| Compound | Space group | System | Method | Remark | Result |
|---|---|---|---|---|---|
| uncovered (110) face of molybdenum | - | band of the antisymmetric C-H stretch of CH3 bonded to Ga (2 modes per cell) at the reacting site after the step GaMe3 → GaMe2* + Me*, A_cell = 1.1 nm² | rev-vdW-DF2 | such values missed their lab check in r2SCAN+rVV10; the product may have lower forms | mean harmonic wavenumber weighted by IR intensity 3046 cm⁻¹ |
| a-InGaZnO (In:Ga:Zn = 1:3:6) | - | Zn atom (bonded to 4 O; 2.86 Å from the defect) at an O vacancy (charge +2; the missing O was bonded to 4 Zn; nearest metals Zn at 2.1 Å, Zn at 2.6 Å, Zn at 2.8 Å, Zn at 2.9 Å and Ga at 3.5 Å) | r²SCAN | not checked against measurements; a learned potential made the glass; without the cell's charged background, about 0.2 eV higher per unit of positive charge; with the core hole its sign may differ | initial-state zinc 1s core-electron binding energy minus its mean value in the film without defects 0.28 eV; Zn 1s binding energy shift without final-state effects, relative to the same atom in the absence of the defect 0.49 eV |
| a-Ga-Zn-O (cation ratio Ga:Zn = 1:2) | - | O atom (bonded to 1 Ga and 2 Zn; 2.83 Å from the defect) at an O vacancy (charge 0; the missing O was bonded to 2 Ga and 1 Zn; nearest metals Zn at 1.5 Å, Ga at 1.9 Å, Ga at 2.4 Å, Ga at 2.9 Å and Zn at 3.2 Å) | HSE06 on r2SCAN geometries | such values missed their lab check; a learned potential made the glass; includes a lasting rearrangement of the glass | nuclear quadrupole coupling constant C_Q of ¹⁷O 5.07 MHz |
| Mo(110)–amorphous Al2O3–Mo(110) junction with O added at an areal density of 6.2 nm⁻² | - | O vacancy (3.7 Å into the amorphous Al2O3 from the electrode's outer plane; nearest its centre are Al at 1.7 Å, Al at 1.8 Å and Al at 1.9 Å) in a stack | PBEsol on r2SCAN geometries | atoms' shifts narrowly missed their lab check; one small model of the interface; the stack has a lower, rebuilt form | defect-induced O 1s core-level binding-energy shift without final-state effects, for an individual atom 2.7 Å from the defect centre 0.07 eV; initial-state contribution to the defect-induced O 1s binding-energy shift ΔE_B, averaged over 3 atoms at a distance of 2.8 Å from the defect center 0.01 eV; defect-induced O 1s core-level binding energy shift (initial-state approximation, single atom at 2.9 Å from the defect centre, lower-valued of 2 groups there) -0.10 eV; defect-induced ΔE_B(O 1s) (initial state, one atom 2.9 Å from the defect center, higher of 2 distinct values there) 0.04 eV; defect-induced O 1s core-level binding-energy shift without final-state effects, for an individual atom 3.1 Å from the defect centre 0.06 eV; defect-induced O 1s core-level binding-energy shift without final-state effects, for an individual atom 3.2 Å from the defect centre 0.01 eV |
| intermediate in the aqueous cleavage of the Si-O bond of Si(CH3)2(OH)-OSiH3 (a cluster model of a low-k organosilicate) by water (helped by NH3) | - | 3 further explicit waters, etchant at 1 mol/L, associative path; at this point: adduct | B3LYP-D4/C-PCM | - | Si–O(leaving group) distance 1.952 Å |
| CH2 adsorbed on (111)-oriented rhodium after prior adsorption of 1.9 C₅H₅ groups per nm² | - | lateral cell area: 1.57 nm² | optB88-vdW//rev-vdW-DF2 | the same calculation in rev-vdW-DF2 missed its lab check on clean surfaces | formation energy referenced to gas-phase CH4 and H2 0.84 eV |
| the reaction SiH2I2* → SiHI2* + H* on Co/Si-terminated CoSi(100) precovered with 5.1 I per nm² | - | 1.17 nm² cell | RPBE//rev-vdW-DF2 | the layer rearranges into a higher form than its reference, and a lower one may exist; the search may have missed a lower arrangement of the layer | reverse reaction barrier with respect to separately adsorbed products 0.29 eV |
| alpha-GaN | - | Cd_Ga–Sc_Ga, charge 0, spin 1/2, about Cs symmetry, nucleus: Cd with 4 N at 2.14 to 2.28 Å, part of the defect, 2.28 Å from the atom with the most spin | HSE06 | the isotropic part lacks core polarization | ¹¹¹Cd isotropic hyperfine coupling constant 435 MHz; anisotropic ¹¹¹Cd hyperfine coupling constant b (A∥ = a + 2b) -47.9 MHz |
| amorphous SiO2 capped with amorphous Hf0.5Zr0.5O2 | - | interstitial H (charge +1; 1.7 Å into the amorphous SiO2 from the interface; nearest its centre are H at 0.0 Å, O at 1.0 Å and Si at 2.3 Å) in a stack | PBEsol on HSE06 geometries | atoms' shifts narrowly missed their lab check; one small model of the interface | defect-induced Si 2p core-level binding-energy shift without final-state effects, for an individual atom 3.2 Å from the defect centre 0.29 eV; defect-induced O 1s core-level binding energy shift (initial-state approximation, single atom at 3.4 Å from the defect centre, lower-valued of 2 groups there) 0.33 eV; defect-induced ΔE_B(O 1s) (initial state, one atom 3.4 Å from the defect center, higher of 2 distinct values there) 0.46 eV; defect-induced O 1s core-level binding-energy shift without final-state effects, for an individual atom 3.6 Å from the defect centre 0.26 eV |
| MgZnSe2 | P-4m2 | Ru on Mg's site, an ordered alloy | G₀W₀@r2SCAN + r2SCAN+rVV10 relaxation energies | less sure for a partly filled d or f shell; the host's gap may be too narrow; not converged with the cell's size; not checked against measurements | (+2/+1) level relative to the valence band maximum 1.00 eV |
| OAc⁻ formation from gaseous Sc(OAc)3 by electron-induced ion-pair dissociation, leaving Sc(OAc)2⁺ | - | - | r2SCAN-D4//ωB97X-D3(BJ) | not checked against measurements | 0 K thermochemical limit for the reaction 8.09 eV |
| bare NiSi(010), in the setting Pnma, whose b is the shortest axis | - | F atom (bonded to C; one of 3 alike) of intact adsorbed CF3, coverage 0.89 per nm² | r2SCAN ΔSCF on r2SCAN+rVV10 geometries | its lab check passed, but had no case like this; the thin slab distorts; the surface is metastable, as it has a lower form; at best metastable, as a reacted form is lower | F 1s binding energy (referenced to the Fermi level, calibrated to one measured line) 686.68 eV |
| MgSe4Zn3 | #215 | Re_Mg, ordered alloy | DD-RSH-CAM | - | q_max (stable charge states) 3 e; lowest value of q among the stable charge states 0.00 e |
| a-InGaZnO (In:Ga:Zn = 3:2:1) | - | In atom (bonded to 5 O; 2.56 Å from the defect) at an O vacancy (charge 0; the missing O was bonded to 2 In, 1 Ga and 1 Zn; nearest metals Ga at 1.5 Å, In at 2.1 Å, In at 2.6 Å, Zn at 2.9 Å and Zn at 3.0 Å) | r²SCAN | not checked against measurements; a learned potential made the glass; with the core hole its sign may differ | initial-state indium 1s core-electron binding energy minus its mean value in the film without defects 0.31 eV; In 1s binding energy shift without final-state effects, relative to the same atom in the absence of the defect 0.37 eV |
| amorphous Zr2Al2O7 | - | reaction Al-O + H2 → Al-H + H-O of one molecule with one Al-O bond, at one 1.86 Å bond picked for a low transition state, with the attacked Al bonded to 5 O, and the leaving O to 2 Al and 2 Zr at angles of 90°, 132° and 140° to the bond, with the molecule beside it, before it reacts | r2SCAN+rVV10 | a learned potential made the glass | net Bader charge of the aluminum atom under attack 2.50 e; partial charge (Bader) on the leaving O -1.52 e; Bader charge on the attacking H atom of the molecule -0.14 e; q_Bader(transferred H) 0.08 e |
| a-Ga-Zn-O (cation ratio Ga:Zn = 5:1) | - | Ga atom (bonded to 4 O at 1.81 to 1.88 Å) (the highest in coupling of 3 such), quenched sample no. 5, free of defects | r2SCAN with semicore states | such values missed their lab check; a learned potential made the glass | ⁷¹Ga quadrupolar coupling constant C_Q 24.9 MHz |
| single Mn adatom on clean NiAl(110) | - | - | r2SCAN+rVV10 | - | d_min(adatom–Ni) at the saddle point of the lowest-energy hopping path 2.27 Å; perpendicular height at the transition state for the most favourable hop, referenced to the clean surface's highest atom 1.95 Å; Bader charge at the saddle point of the lowest-barrier hop 0.45 e; abs(m_s) of the adatom from Hirshfeld partitioning, saddle point of the lowest-barrier hop 4.84 μB |
| CH3CH(CH3)OH(ads) → CH3CH(CH2)OH(ads) + H(ads) on acetylacetonate-covered Ru(0001) (2.5 ligands/nm²) | - | 1.59 nm² cell, acac: acetylacetonate | harmonic transition-state theory on optB88-vdW//rev-vdW-DF2 | the same calculation in rev-vdW-DF2 missed its lab check on clean surfaces' barriers; may be too fast, as any rise to the separated fragments isn't counted | log10 of the forward rate constant in s⁻¹ at 200 °C 3.4; log10 of the forward rate constant in s⁻¹ at 300 °C 5.0; log10 of the forward rate constant in s⁻¹ at 400 °C 6.2 |
| amorphous In-Ga-Zn oxide (In:Ga:Zn = 1:2:1) | - | Ga atom (bonded to 4 O; 2.89 Å from the defect) at interstitial H (charge +1; as a hydroxyl; nearest metals Ga at 2.4 Å, Ga at 2.8 Å, Ga at 2.8 Å, Zn at 2.8 Å and Ga at 2.9 Å) | r²SCAN | not checked against measurements; a learned potential made the glass; includes a lasting rearrangement of the glass; without the cell's charged background, about 0.2 eV higher per unit of positive charge; with the core hole its sign may differ | initial-state gallium 1s core-electron binding energy minus its mean value in the film without defects 0.52 eV; Ga 1s binding energy shift without final-state effects, relative to the same atom in the absence of the defect 0.52 eV |
| 4H-CSi | - | Mg_Si–P_C, 4H polytype, charge 0, spin 1/2, on the quasi-cubic site of C and the quasi-cubic site of Si, about Cs symmetry, nucleus: C with 3 Si at 1.81 to 1.82 Å and 1 Mg at 2.03 Å, 3.56 Å from the atom with the most spin, mean of 2 alike | r2SCAN on HSE06 geometries | - | spin-up minus spin-down electron count in the atom's Voronoi cell 0.039 electrons |
| amorphous Ga-Zn oxide (Ga:Zn = 2:1) | - | Ga atom (bonded to 4 O; 3.79 Å from the defect) at interstitial H (charge +1; as a hydroxyl; nearest metals Ga at 2.3 Å, Ga at 2.6 Å, Ga at 2.7 Å, Ga at 3.1 Å and Ga at 3.3 Å) | HSE06 on r2SCAN geometries | such values missed their lab check; a learned potential made the glass; includes a lasting rearrangement of the glass | ⁷¹Ga quadrupolar coupling constant C_Q -16.4 MHz |
| the reaction SiH2Cl2* → SiH2Cl* + Cl* on Ni-terminated δ-Ni2Si(100) (axes b < a < c) precovered with 5.7 CO per nm² | - | 1.05 nm² cell | harmonic transition-state theory on optB88-vdW//rev-vdW-DF2 | the same calculation in rev-vdW-DF2 missed its lab check on clean surfaces' barriers; the layer rearranges into a higher form than its reference, and a lower one may exist; the barrier may be too high, as the path starts above the reactants' lowest state; the saddle has no imaginary mode on a rigid slab; the barrier may be too low, as DFT didn't follow the whole path | log10(k_rev/s⁻¹) at 300 °C, per site at unit coverages 3.9 |
| Al3Li | #221 | O_i–V_Al | PBEsol + defect scattering theory | not checked against measurements | specific residual resistivity (dilute limit) 11.7 μΩ cm per at.% |
| antipolar Pbca phase of HfO2 with La substituted on 6.25% of the cation sites and 1.56% of the O sites vacant for charge compensation | - | film constrained in plane to the (001) net of the polar phase, biaxially strained by +2%, own lowest-energy orientation, alloy modeled by one Hf30La2O63 SQS | HSE06 on r2SCAN+rVV10 geometries | not checked against measurements | theoretical E_gap (counting any defect levels) 5.30 eV |